PET-OMAD-S (machine-learned potential) run on BaAuAgSnGe in C2 finished: ΔEf = -0.47 eV/atom
DFT-r2SCAN run on Li2 Si1 in R-3m, No. 166 finished: ΔEf = -0.23 eV/atom